Calculated properties

Q: What does DFT (PBEsol) give for the As_Sn defect in Pd2CuSn in P4/mmm, #123 (substituted fraction x = 1/8)?
A: The average DOS within approximately ±0.4 eV of the Fermi level is 0.500 states/eV per atom.